DFT results

| compound | space group | theory | MAE per unit volume K (PBE) [MJ/m³] | MAE per magnetic atom (PBE) [meV] | PBE orbital magnetic moment of the most magnetic atom [μ_B] |
|---|---|---|---|---|---|
| Ca2Ni17 | R-3m | PBE with spin-orbit coupling in second variation | 0.38 | 0.033 | 0.046 |
| BaLaFe7 | R-3m | PBE with spin-orbit coupling in second variation | -0.59 | -0.082 | 0.053 |